Ca_Li at the 180° (11-20) DW in R3c-LiNbO₃ (wall of Y type, charge +1, defect at (0.25, 0.25, 0.25) in the non-polar parent phase's rhombohedral cell, coverage of one defect per 82 Å² of wall) was studied in PBEsol on r²SCAN+rVV10 geometries (remark: not checked against measurements; uncorrected for its images' field, which can attract the wall), where its activation energy of the single wall step that crosses the defect, taken in the easier direction equals 0.104 eV, its energy barrier for the domain wall to step through the defect in the harder direction equals 0.141 eV, its overall DW propagation barrier across the defect site (easier direction) equals 0.199 eV and its Ea for domain-wall motion past the defect (overall, hard direction) equals 0.199 eV.
Within rev-vdW-DF2//PBE0-D3(BJ), the gas-phase reaction Al(N(CH3)2)2(EtCp) → Al(cyclo[C(CH2)CHCHCHCH])(N(CH3)2)2 + CH3 (remark: not checked against measurements) is found to have a reaction enthalpy at 298 K of 296.9 kJ/mol.
Within transition-state theory on PBE0-D3(BJ), the gas-phase reaction SnMe3(NHtBu) → SnMe3(NH2) + Me2C=CH2 (remark: not checked against measurements) is found to have a log10 of the first-order rate coefficient at the high-pressure limit, in s⁻¹, at 200 °C of -15.4, a log10 of the first-order rate coefficient at the high-pressure limit, in s⁻¹, at 300 °C of -10.4 and a log10 of the first-order rate coefficient at the high-pressure limit, in s⁻¹, at 400 °C of -6.8.
gaseous LaBr3 was studied in PBE0-D3(BJ), where its dipole moment μ equals 1.43 D, its ε_HOMO equals -8.40 eV, its calculated HOMO-LUMO separation equals 5.70 eV, its zero-point vibrational energy equals 4.6 kJ/mol, its standard-state entropy at 298 K equals 381 J/(mol K) and its harmonic wavenumber of the strongest infrared band equals 239 cm-1.
Within r2SCAN, the Cu-F complex (substitutional Cu and off-center substitutional F on two Al sites) in cubic Al [Fm-3m, cubic] (periodic simulation cell of 108 sites) (remark: this method missed its lab check on indium's pairs in Cu and Ag; may include binding to the vacancy beside F; may not be converged with the k-mesh) is found to have an E_bind for the most energetically favourable geometry found (positive if bound) of 0.113 eV.
Within HSE06 (relaxed in HSE06), the O-site N dopant in amorphous InGaZnO (In/Ga/Zn = 2/1/3) (EF − E_CBM = 0, vs. ½N₂ and ½O₂) (remark: a learned potential made the glass; not checked against measurements, and a related check on crystals missed) is found to have a site-to-site variation (standard deviation) of ΔHf for the defect with charge +1 of 0.48 eV, a site-to-site variation (standard deviation) of ΔHf for the defect with charge 0 of 0.20 eV and a site-to-site variation (standard deviation) of ΔHf for the defect with charge -1 of 0.32 eV.
A Ta atom occupying an In lattice site (Ta_In) in monoclinic ordered In₀.₁₂₅Al₀.₈₇₅N [Cm, monoclinic] (ordered alloy) was studied in HSE06, where its full width at half maximum of the emission band at 300 K for hole capture at charge +1 equals 0.62 eV.
Within HSE06 on r²SCAN geometries, a Zn atom (bonded to 4 O; 3.72 Å from the defect) at an O vacancy (charge +2; the missing O was bonded to 1 In and 3 Zn; nearest metals Zn at 1.9 Å, In at 2.6 Å, Zn at 2.7 Å, Zn at 2.7 Å and Zn at 3.1 Å) in amorphous In-Zn oxide (In:Zn = 1:3) (remark: such values missed their lab check; a learned potential made the glass; the sign means little, as η is near 1) is found to have a nuclear quadrupole coupling constant C_Q of ⁶⁷Zn of -19.3 MHz.
An ordered monolayer of the phosphonic acid C11H25O3P (R-PO(OH)2 → RPO3H* + H*, R = undecyl, H* on a surface anion) on adsorbate-free anatase TiO₂(101) was studied in BEEF-vdW on rev-vdW-DF2 geometries (remark: not checked against measurements; a small difference, which magnifies errors; at one density or more, protons moved, so the layer isn't quite the equation's product), where its reaction energy per additional molecule as coverage goes from 3.45 to 5.17 nm⁻² (negative if favourable) equals -1.1 eV.
Within B2GP-PLYP-D3(BJ)//ωB97X-D3(BJ), the gas-phase dissociation InMe(hfac) → InMe + hfac (hfac: hexafluoroacetylacetonato) (remark: not checked against measurements) is found to have a bond dissociation energy at 0 K of 2.88 eV.
A complex of a N interstitial and a N interstitial (Nᵢ–Nᵢ) in baddeleyite-type HfO₂ (charge +2, at a 3-fold site of O, C1 symmetry, local vibrational mode: the 2nd highest of 4) was studied in r2SCAN (remark: its lab check passed, but had no case like this), where its harmonic frequency equals 1230 cm-1, its harmonic frequency with ¹⁵N substituted for ¹⁴N at both N atoms of the defect equals 1202 cm-1 and its harmonic wavenumber after ¹⁶O → ¹⁸O isotopic substitution of one oxygen atom 1.31 Å from the defect's nitrogen equals 1211 cm-1.
An In atom (bonded to 5 O at 2.06 to 2.25 Å) in non-crystalline In–Ga–Zn oxide with [In]:[Ga]:[Zn] = 1:2:1 (quenched structure 3, no defects) was studied in r²SCAN with semicore states (remark: such values missed their lab check, which had only other elements; a learned potential made the glass), where its ¹¹⁵In C_Q equals -316 MHz.